Within DFT (r2SCAN), SrSc2Se4 (space group Fd-3m) is found to have a mh* along the heaviest direction of 2.55 m_0, a VB1–VB2 splitting at the VBM of 0.00 eV, a closest approach in energy of the top valence band to the next lower band around the VBM of 0.00 eV and a splitting between the spin-up and spin-down valence band maxima of 0.00 eV.

Within DFT (r2SCAN), Ca5Au3 (space group I4/mcm) is found to have a net magnetization of 0.00 Bohr magnetons per atom.

BaLa2O2 (space group I4/mmm) (no spin) was studied in DFT (r2SCAN), where its formation energy per atom equals -2.41 eV atom⁻¹.

Within DFT (r2SCAN), TbCu2Al3 (space group P6/mmm) is found to have a shear modulus μ of 79 GPa and an elastic modulus of 190 GPa.

VMnCoGa (space group P-43m) was studied in r2SCAN+DMFT at 600 K with a fixed double counting, paramagnetic, with an assumed rate for phonons (remark: with mostly assumed scattering), where its DMFT-calculated specific electrical resistance at 600 K equals 209 μΩ cm.

WO2F (space group C2/c) was studied in Boltzmann equation in r2SCAN+U (remark: without scattering by spins), where its ratio of the largest to the smallest principal lattice thermal conductivity at 300 K in r2SCAN with a Hubbard U correction equals 1.27, its lowest directional κL at 300 K (r²SCAN+U) equals 10.12 W/m-K and its directionally averaged κL at 300 K (BTE, r2SCAN+U) equals 11.86 W/m-K.

Within phonons at Γ and the response to a field (r2SCAN+rVV10), Ge4Te3Se (space group R3m) is found to have a total (electronic + ionic) dielectric constant passed to AMSET of 92.5 and an effective polar optical phonon energy of 19 meV.

Within G0W0 from r2SCAN, Ti4As3 (space group I-43d) is found to have a G0W0 electron lifetime at 2 eV of 2.9 fs, an electron IMFP at 2 eV (G0W0) of 0.4 nm, an electron IMFP at 5 eV (G0W0) of 0.35 nm, an inelastic lifetime τ of 2 eV holes in the G0W0 approximation of 5.2 fs and a hole IMFP at 2 eV (G0W0) of 1.7 nm.